Calculations on the band of the symmetric C-H stretch of CH3 bonded to Si (2 modes per cell) at the reacting site after the step O-H* + SiMe3(NEt2) → O-SiMe2(NEt2)* + CH4 on α-cristobalite SiO2(101) with 4.9 single silanols per nm² (1.6 nm² cell) with r2SCAN+rVV10 (remark: such values missed their lab check in r2SCAN+rVV10; the product may have lower forms) yield an intensity-weighted band center in the harmonic approximation of 3018 cm⁻¹, an anharmonic wavenumber ν̃_anh (Morse approximation) of 2892 cm⁻¹ and a harmonic wavenumber after deuteration (H → D) of 2168 cm⁻¹.